Computed values

Formula	Space group	System	Theory	Remark	Result
Ti₂Co₄GeAl	P4/mmm	-	DFT-r2SCAN	-	density 7.239 g/cc; average distance from each atom to its closest neighbor 2.522 Å; a-axis lattice constant 4.067 Å; unit-cell parameter c 5.979 Å; average distance from the Ge site to its 8 nearest neighbors 2.521 Å
As₄Al₂NSb₅	Pm	keeping the In₄Al₂NSb₅ lattice	DFT-HSE06	-	DOS near E_F (about ±0.4 eV) 0.288 states/eV per atom
fluorite titanium dioxide	-	-	GFN1-xTB (tight binding)	-	ΔE relative to Pbcn 407.1 meV atom⁻¹
In2B2NAs3	Amm2	at 9 GPa	DFT-PBEsol	-	DOS near E_F (about ±0.2 eV) 0.399 states/eV per atom
Fe₈Co₄SiGe₃	P-43m	-	r2SCAN-L	-	DOS near E_F (about ±0.4 eV) 0.583 states/eV per atom; spin polarisation near the Fermi level 2.14 %; highest spin moment of any atom 2.723 μ_B
Ba₂LaSbO₆	R-3	-1.5% biaxial strain parallel to (0001)	DFT-PBEsol	-	strain-induced change in total energy 4.757 meV atom⁻¹; mean in-plane stress (negative in compression) -3.025 GPa
Nb₂TiTa₅	Imm2	-	MACE-MPA-0 (machine-learned potential)	-	K_0 170 GPa
InGa₄AlP₆	Pmm2	[001] axis strained by +3%, remaining dimensions unchanged	DFT-r2SCAN	doubtful	electron band mass 0.36 m0